DFT results

Q: What does PBEsol at r2SCAN's lattice give for N on Si's site in diamond cubic Si (space group Fd-3m) (charge -1, C3v symmetry, local vibrational mode: the only one, 2-fold degenerate)?
A: The harmonic wavenumber for a supercell of 64 lattice sites with single-k-point sampling is 676 cm⁻¹.